Task: estimate the r²SCAN ΔSCF result for a metal with a share of the trapped electrons at interstitial H (charge -1; with two electrons trapped on metals) in amorphous InGaZnO₄ generated with a cooling rate of 270 K/ps (remark: not checked against measurements; a learned potential made the glass; without the cell's charged background, about 0.2 eV higher per unit of positive charge; some sites may ionize in a larger cell; some sites aren't minima in HSE06; some sites include a lasting rearrangement of the glass; most sites are probably less stable than at charge +1).
Answer: In 3d BE shift vs. the defect-free film's In mean (average of 35 In sites) -0.43 eV, min. ΔBE(In 3d) (35 In sites, vs. mean In BE of the defect-free film) -0.85 eV, XPS binding-energy shift of In 3d from the indium average in the defect-free film (highest value among 35 sites where the probed atom is In) 0.08 eV, mean In 3d core-level binding-energy shift over the 15 sites bonded to 3 O (relative to the In mean in the defect-free film) -0.32 eV, mean In 3d core-level binding-energy shift over the 15 sites bonded to 4 O (relative to the In mean in the defect-free film) -0.49 eV and mean In 3d core-level binding-energy shift over the 4 sites bonded to 5 O (relative to the In mean in the defect-free film) -0.50 eV